Simulation summary

Calculations on monoclinic Zr4CO in P2/m, No. 10 with r²SCAN yield an elastic Debye temperature of 377.7 K.